GaAl2PAs2 [Cm] | PET-OMat-S (machine-learned potential) | bulk modulus 69 GPa
Sn2Ge2SeS2Te [Pm] | rev-vdW-DF2 | mean electron effective mass 0.48 electron masses
CdHgZn2Te4 [Cm], +1% uniaxial strain along [010] | Stillinger-Weber (force field) | volume 31.1 Å³ per atom
B20 CoSi [P213], -3% biaxial strain in the (001) plane | WC (remark: doubtful) | mean in-plane stress, positive in tension -14.38 GPa
InNbS4 [P-6m2], uniaxially strained by +3% along [11-20] | optB88-vdW | computed band gap 0.00 eV
SnGe7Si4 [Cm] | MACE-MPA-0 (machine-learned potential) | formation energy 0.04 eV per atom
rhombohedral perovskite BiAlO3, uniaxially strained by -2.4% along [0001] | vdW-DF2 | hole mass (harmonic mean over directions) 1.219 m_e
ZrTiSi4 [Amm2], uniaxially strained by +1% along [010] | GGA-PBEsol (remark: doubtful: it includes the strain energy of another functional's geometry) | energy relative to the unstrained cell 2.542 meV/atom
MnFePtNi5 [Immm] | GGA-PBEsol | net magnetic moment 1.20 μB per atom
PbHg4S5 [Imm2] | GGA-PBE | formation energy -0.17 eV per atom
CuAu-ordered GaAlAs2 [P-4m2], -1.5% biaxial strain in (001), no Poisson relaxation | LDA | mean electron effective mass 0.15 electron masses
K6ZnSe4 [P63mc] | LDA (remark: doubtful: it includes the strain energy of another functional's geometry) | formation energy -1.11 eV per atom
MoReS4 [P-6m2] | rev-vdW-DF2 | density 6.321 g/cm³ | mean distance to the nearest neighbour 2.408 Å | lattice constant a 3.192 Å | lattice constant c 12.22 Å | mean distance from the S site to its 3 nearest neighbours 2.408 Å
TiWO5 [I4mm], pressurized to 3 GPa | GGA-PBE | computed smallest direct gap 0.796 eV
TiVO4 [I-4m2] | SevenNet-0 (machine-learned potential) | volume 11.6 Å³ per atom
copper manganese tin selenide [Amm2] | HSE | computed band gap 0.00 eV [measured: Cu2MnSnSe4 (kesterite, I-4): band gap 0.88 eV (direct)]